Simulation summary

formula & space group & case & theory & remark & result \\
\hline
aqueous cleavage of the Si-O bond of Si(OSi(OH)3)F2-OSi(OH)3 (a cluster model of SiO2) by water & - & 3 further explicit waters, in pure water, an alternative to the lowest path found, associative path & LC-ωPBE-D3(BJ)/SMD//B3LYP-D4 & this method missed its lab check & ΔG‡(25 °C, largest rise from reactants or any earlier minimum) 38.8 kJ mol⁻¹ \\
anatase-type TiO$_2$ containing 1 interstitial H and 1 Ti-site Sc for every 8 formula units & - & lowest arrangement found, stress-free, space group Cm, the ideal anatase cell's axes a ≤ b & LDA & not checked against measurements & length of lattice vector a 3.756 Å; cell parameter along the b axis 3.769 Å; lattice parameter c 9.594 Å; V/Z 33.95 Å3; max(abs(α − 90°), abs(β − 90°), abs(γ − 90°)) 0.1 degrees \\
amorphous HfO2 with 6.7 OH per nm² & - & inhibitor layer of (dimethylamino)trimethylsilane (bound by SiMe3(NMe2) + H* → SiC3H9* + C2H7N), 1.19 nm² cell & r2SCAN+rVV10 & this method missed its lab check on layers' densities and losses; one patch of a glass that a learned potential made; sensitive to the site & saturation coverage θ$_{sat}$ (filled until no sites remain or further molecules gain over 0.5 eV less than the first) 2.5 molecules per nm² \\
elementary step W(OH)F$_4$* + H* → WF$_4$* + H$_2$O* on W(110) & - & - & rev-vdW-DF2 & this method missed its lab check; the saddle is only one stage's, and another may be higher; DFT didn't follow the whole path & activation barrier from reactants adsorbed at infinite separation 1.81 eV \\
AlN(0001) with a mixed 3:1 NH$_2$:NH$_3$ termination, one group on every top Al atom & - & reaction Ru(dmbd)(CO)3 → Ru(dmbd)(CO)2* + CO (Ru(dmbd)(CO)3 = tricarbonyl(2,3-dimethylbutadiene)ruthenium), 1.00 nm² cell, gas at 10 Pa & transition-state theory on r2SCAN+rVV10 & this method missed its lab check on sticking probabilities; a lower path may exist; the polar slab has an unscreened field; the saddle may be that of another motion & base-10 logarithm of the per-site net rate in s⁻¹ at 150 °C, assuming no competing reactions -15.1; base-10 logarithm of the per-site net rate in s⁻¹ at 250 °C, assuming no competing reactions -12.2; base-10 logarithm of the per-site net rate in s⁻¹ at 350 °C, assuming no competing reactions -10.2; base-10 logarithm of the per-site net rate in s⁻¹ at 450 °C, assuming no competing reactions -8.7 \\
amorphous-Al$_2$O$_3$/β-Ga$_2$O$_3$(-201) stack & - & O atom (bonded to 4 Ga at 1.88 to 2.08 Å; 6.0 Å into the β-Ga2O3 from the interface) in a stack & PBEsol ΔSCF on HSE06 geometries & atoms' shifts narrowly missed their lab check; one small model of the interface; the glass has partly ordered & O 1s binding energy shift with respect to the average peak position within the β-Ga$_2$O$_3$ 0.26 eV; initial-state part of the O 1s shift (relative to the mean line inside the β-Ga2O3) 0.27 eV; final-state (screening) part of the O 1s shift (relative to the mean line inside the β-Ga2O3) -0.01 eV \\
gas-phase reaction Si(CH3)3(N(CH3)2) → SiH(CH3)3 + CH3NCH2 & - & - & r2SCAN+rVV10//PBE0-D3(BJ) & the same calculation in ωB97M-V missed its lab check on main-group barriers & ΔH‡(298 K), single step 321.1 kJ mol⁻¹ \\
gas-phase dissociative ionization e⁻ + iPr-fmd → (CH3)2CHNCHN⁺ (rearranged) + iPr + 2 e⁻ & - & parent molecule: the neutral radical of the N,N'-diisopropylformamidinato ligand & B2GP-PLYP-D3(BJ)//ωB97X-D3(BJ) & not checked against measurements & reaction threshold energy from thermochemistry at 0 K 9.43 eV \\
Mo(CO)6(ads) on β-Si3N4(0001), surface termination 6.0 OH/nm² + 6.0 NH/nm² & - & coverage 0.67 per nm², intact & rev-vdW-DF2//r2SCAN+rVV10 & not checked against measurements; the surface is metastable, as it has a lower form & adsorption energy (negative if bound) -0.49 eV \\
the gas-phase dissociative electron attachment e⁻ + Sb(SH) → Sb + SH⁻ & - & - & r2SCAN-D4//ωB97X-D3(BJ) & not checked against measurements & reaction threshold energy from thermochemistry at 0 K 0.23 eV \\
CH$_3$N(CH$_3$)CHCH(CH$_3$)O* → CH$_3$N(CH$_2$)CHCH(CH$_3$)O* + H* on the Si-terminated NiSi$_2$(111) surface & - & - & rev-vdW-DF2 & this method missed its lab check; no saddle was found on the path & top of the proposed energy profile, referenced to the adsorbed reactant 0.82 eV \\
SiClOCH(CH$_2$N(CH$_3$)$_2$)(CH$_3$)* → dmap* + SiCl* on Ni-terminated δ-Ni$_2$Si(100) (b < a < c) & - & dmap: 1-dimethylamino-2-propoxide & rev-vdW-DF2 & the barrier may be far too high, as the path may not begin at the reactant's lowest pose & TS O···Si distance (bond cleavage) 2.62 Å; magnitude of the TS imaginary frequency with the slab atoms held fixed 50 cm-1; net Bader charge on the adsorbate in the activated complex -0.39 e; ZPE(TS) − ZPE(reactant state) -0.01 eV \\
reaction Sc(MeCp)3(g) + 3 Al(C2H5)3(g) → Al3Sc(s) + 3 cyclo[C(CH2)CHCHCHCH](g) + 9 C2H4(g) + 6 H2(g) & - & - & RPBE//rev-vdW-DF2 & this method missed its lab check, putting depositions too far uphill & reaction energy (electronic) 11.27 eV; reaction free energy at 200 °C with each gas at 1 bar 0.75 eV; reaction free energy at 300 °C with each gas at 1 bar -1.07 eV; reaction free energy at 400 °C with each gas at 1 bar -2.88 eV \\
thermally activated (plasma-free) ALD of WSi$_2$ on tetragonal WSi$_2$(112) with Si termination, half-cycles in the order W(CH$_3$)$_6$, SiH$_3$CH$_3$ & - & doses: 10 Pa for 2 s then 100 Pa for 10 s, with 5 s purges & a mean-field microkinetic model on rev-vdW-DF2 (worse than guessing on published processes) & this model missed its lab check; growth from the precursor alone may be false; the model has no sink for the precursor's carbon, so any that stays limits growth; saturation is unsure, as dense layers rebuild the surface; no growth of WSi2, with solid C favoured; that may be false, as this functional puts deposition too far uphill; the precursor alone deposits more if its residues can form a compound; not yet steady & net Si GPC at 300 °C 0.11 atoms/nm²; net W GPC at 300 °C 0.054 atoms/nm² \\
the gas-phase dissociative electron attachment e⁻ + Me2S2 → CH3SS + CH3⁻ & - & parent molecule: dimethyl disulfide & CCSD(T)//ωB97X-D3(BJ) & not checked against measurements & reaction threshold energy from thermochemistry at 0 K 2.41 eV \\
H-terminated Si$_{0.5}$Ge$_{0.5}$(100)-(2×1) with one H per dimer atom & - & reaction Si-H* + SiMe3(NMe2) → Si-SiMe3* + HNMe2 (ligand exchange on a hydrogen-ended surface), 1.22 nm² cell & rev-vdW-DF2//r2SCAN+rVV10 & not checked against measurements; one random arrangement of the alloy & pre-reaction adsorption energy, negative when bound -0.43 eV; reaction energy with both reactants and products at infinite separation 0.04 eV; ΔE$_{rxn}$ from the separated reactants to the adsorbed products, prior to desorption -0.25 eV; desorption energy of the volatile product 0.29 eV \\
bare Cu(111) & - & reaction [C6H6N]* + Hf(OtBu)4 → OtBu* + [C6H6N]Hf(OtBu)3 (Hf(OtBu)4 = tetrakis(tert-butoxo)hafnium) at a full inhibitor layer of aniline (bound by aniline → C6H6N* + ½ H2; 5.4 per nm²), 1.48 nm² cell & r2SCAN+rVV10 & not checked against measurements; a surface atom is drawn up, over an unknown barrier & reaction energy before product desorption, relative to the separated reactants 1.54 eV; reaction energy to the fully separated products, referenced to the separated reactants 2.66 eV \\
aqueous cleavage of the Si-O bond of Si(CH3)3-OSi(OH)3 (a cluster model of a silylated oxide or low-k film) by acid hydrolysis with H3O⁺ & - & 3 further explicit waters, etchant at 1 mol/L, direct path with no adduct & LC-ωPBE-D3(BJ)/SMD//B3LYP-D4 & this method missed its lab check; probably too high, as the hydronium must stay beside the bond & ΔG of the reactant complex vs. separated reactants (25 °C) 25.7 kJ mol⁻¹; Gibbs energy of the transition state relative to the separated reactants (Si-O forms, Si-O breaks and H transfer, 25 °C) 99.1 kJ/mol; free energy of the product complex with respect to the isolated reactants at 25 °C 47.0 kJ mol⁻¹ \\
SiOCH, modeled as methylated amorphous SiO$_2$ with 2.8 Si-CH$_3$ and 1.4 OH per nm² & - & reaction C3H9Si* + H2 → C3H10Si + H* at a full inhibitor layer of (diethylamino)trimethylsilane (bound by SiMe3(NEt2) + H* → SiC3H9* + C4H11N; 0.7 per nm²), 1.45 nm² cell, gas at 10 Pa & transition-state theory on rev-vdW-DF2//r2SCAN+rVV10 & r2SCAN+rVV10 missed its lab check on layers' densities and losses; one patch of a glass that a learned potential made; the slab may have a lower form & base-10 logarithm of the per-site net rate in s⁻¹ at 150 °C, assuming no competing reactions -27.4; base-10 logarithm of the per-site net rate in s⁻¹ at 250 °C, assuming no competing reactions -21.7; base-10 logarithm of the per-site net rate in s⁻¹ at 350 °C, assuming no competing reactions -17.7; base-10 logarithm of the per-site net rate in s⁻¹ at 450 °C, assuming no competing reactions -14.9 \\
H loss from Si$_3$H$_8$* to give SiH$_3$SiH$_2$SiH$_2$* and H* on the Si-terminated (210) facet of TiSi (axis convention b < c < a) & - & - & harmonic transition-state theory on optB88-vdW//rev-vdW-DF2 & the same calculation in rev-vdW-DF2 missed its lab check on barriers; it probably has a faster way to split & log10 of the reactive uptake coefficient per gas-surface collision at T = 300 °C 0.0 \\
tetrakis(dimethylamido)hafnium(IV) on the bare (111) face of iridium & - & coverage 0.98 per nm², intact & rev-vdW-DF2 & - & minimum Hf-Ir distance between adsorbate Hf and surface Ir 2.87 Å \\
SiIN(CH$_3$)$_2$/NbSi$_2$(10-12) (Si-terminated) & - & - & optB88-vdW//rev-vdW-DF2 & the same calculation in rev-vdW-DF2 missed its lab check & formation energy referenced to gas-phase CH$_4$, NH$_3$, SiH$_4$, HI and H$_2$ -0.79 eV \\
amorphous HfO$_2$ film with TiN(001) top and bottom electrodes and 5.2 × 10¹⁴ cm⁻² of extra oxygen & - & O atom (bonded to 1 Si at 1.66 Å and 2 Hf at 2.09 to 2.17 Å; bonded to the added Si; 3.9 Å into the amorphous HfO2 from the electrode's outer plane) at Si on Hf's site (3.1 Å into the amorphous HfO2 from the electrode's outer plane) in a stack & PBEsol ΔSCF on r2SCAN geometries & atoms' shifts narrowly missed their lab check; one small model of the interface; the stack has a lower, rebuilt form; the oxide's binding energies are probably too high & O 1s XPS peak position in binding energy (E$_F$ = 0, calibrated to one measured peak) 530.50 eV \\
V_O–F complex near the a-Al$_2$O$_3$/bixbyite In$_2$O$_3$(001) interface & - & 1.2 Å into the amorphous Al2O3 from interface 1 & r2SCAN & one site in one model; shallow levels aren't counted & stable net charge for E$_F$ anywhere between E$_v$ and E$_c$ of bixbyite In$_2$O$_3$ 1 e \\
aqueous [B(C6H4O2)(OH)2]⁻ & - & tetrahedral, singlet, ligand bound by 2 phenolic O; ligand, in any protonation state: catecholate & ωB97M-V/SMD//B3LYP-D4 with no outer waters & - & q$_{IAO}$(B) 0.91 e; intrinsic atomic orbital charge on the catecholate ligand -1.05 e; average IAO charge per hydroxide ligand -0.43 e; q$_{IAO}$(most positive H) 0.393 e \\
interstitial O in amorphous In-Ga oxide (In:Ga = 3:1) & - & mean over sites, Fermi level at the conduction band minimum, against ½O2 & HSE06 (relaxed in HSE06) & a learned potential made the glass; not checked against measurements, and a related check on crystals missed & energy required to form the defect in charge state 0 0.93 eV; energy required to form the defect in charge state -1 0.79 eV; energy required to form the defect in charge state -2 -0.35 eV \\
gas-phase dissociation Al(acac) → Al + acac & - & acac: acetylacetonato & r2SCAN-D4//ωB97X-D3(BJ) & not checked against measurements & 0 K bond dissociation energy 5.07 eV \\
Fe & Im-3m & cleavage fracture on a (110) plane decorated with Sn_Fe substitutional defects, 4.55 Sn per nm² or 1 per 4 primitive cells of the plane, neutral cell, cut between atomic planes 1.97 Å apart & RPBE on rescaled PBEsol geometries & not checked against measurements & relaxed work of separation W$_{sep}$ (both surfaces combined) 2.94 J m-2 \\
ordered Hf$_{0.5}$Zr$_{0.5}$O$_2$ & Cmmm & S substitutional on O ($\mathrm{S_{O}}$), on the 4j site with 2 Hf + 1 Zr neighbours at a mean 2.10 Å & DD-RSH-CAM & an unsure finite-size correction & ε(+6/+4) − E$_v$ 2.69 eV; E$_c$ − ε(+6/+4) 3.76 eV \\
Ge-O bond breaking by H$_2$O$_2$(aq), without O-O scission, in GeO$_2$ modeled as a GeCl(OH)$_2$-OGeH$_3$ cluster & - & 3 further explicit waters, etchant at 1 mol/L, associative path & ωB97M-V/C-PCM//B3LYP-D4 & this method missed its lab check & ΔG of the reactant complex vs. separated reactants (25 °C) 18.7 kJ mol⁻¹; G$_{rel}$ of the Ge–O bond-forming, H-transfer transition state TS1 (25 °C, zero at separated reactants) 45.4 kJ mol⁻¹; ΔG(INT1, adduct) at 25 °C relative to separated reactants 35.1 kJ mol⁻¹; relative free energy of the second transition structure (H transfer) at 25 °C, with the sum of the isolated reactants set to zero 39.5 kJ mol⁻¹; Gibbs free energy of the second intermediate (adduct) relative to the separated reactants at 25 °C 27.6 kJ mol⁻¹; relative Gibbs energy of TS3 (Ge-O scission, 25 °C, separated reactants = 0) 42.3 kJ mol⁻¹ \\
Si(001)–SiO$_2$ interface model 2 & - & Si atom (bonded to 1 O at 1.66 Å and 3 Si at 2.33 to 2.47 Å; 1.4 Å from the defect's centre; 0.3 Å into the amorphous SiO2 from the interface) at an O vacancy (charge 0; 1.4 Å into the amorphous SiO2 from the interface) in a stack & PBEsol ΔSCF on HSE06 geometries & atoms' shifts narrowly missed their lab check; one small model of the interface; the frozen core made Si's shifts 12% too large in test molecules; includes this model's interface dipole & silicon 2p core-electron binding energy relative to its average inside the Si with the defect absent 1.10 eV; initial-state contribution to the Si 2p core-level shift relative to the mean line position inside the defect-free Si 0.61 eV; Si 2p XPS shift, screening part (ref. average peak position inside defect-free silicon) 0.49 eV \\
Ni atom dissolved interstitially in amorphous CaMgSi$_2$O$_6$ & - & charge 0, mean over cells' lowest sites & r2SCAN+rVV10 on r2SCAN geometries & not checked against measurements; a learned potential made the glass & solution energy relative to bulk Ni 2.10 eV; solution energy with a gas-phase Ni atom as reference -2.75 eV \\